{"compound": "monoclinic HfO₂", "system": "pair made of a niobium substitutional on hafnium and an aluminum substitutional on hafnium, charge -1, spin 1/2, about C1 symmetry, nucleus: Hf with 7 O at 2.03 to 2.25 Å, 3.38 Å from the atom with the most spin", "method": "r2SCAN on HSE06 geometries", "remark": "hardly checked against measurements for such a metal; the isotropic part lacks core polarization", "¹⁷⁷Hf Fermi contact hyperfine interaction [MHz]": 21.3, "¹⁷⁷Hf dipolar HFC A_dip (A∥ = A_iso + 2A_dip) [MHz]": 0.40}
{"compound": "α-cristobalite SiO2(101) with 4.9 single silanols per nm²", "system": "reaction O-SiH2(NHtBu)* + OH → O-SiH(NHtBu)* + H2O (hydrogen abstraction by a radical; following O-H* + SiH2(NHtBu)2 → O-SiH2(NHtBu)* + tBuNH2; the grafted Si is bonded to one O of the surface), 1.63 nm² cell", "method": "r2SCAN+rVV10", "reaction-induced change in the cell's outward surface dipole, with any gaseous byproduct removed, relative to the surface before the step [e Å]": -0.04}